r²SCAN gives Li2PuO3 (Cmmm) (remark: the magnetic order is undecided) a maximum magnetic moment on an individual atom of 3.57 μB, a μ_0M_s of 0.63 T and a ferromagnetic stabilization energy relative to the lowest competing magnetic order of 0.0 meV per magnetic atom.

r²SCAN predicts that tetragonal cobalt(II) selenide has a maximum magnetic moment on an individual atom of 1.80 μB, a μ_0M_s of 0.00 T, an absolute value of the spin polarization at EF of 0.0 % and a ferromagnetic stabilization energy relative to the lowest competing magnetic order of -87 meV per magnetic atom.